First-principles data

At the r2SCAN+rVV10 level, rutile hafnium oxide (P42/mnm, no. 136) (face: (3 0 1)) shows a relative area of the {301} form in the equilibrium morphology of 0.0 %.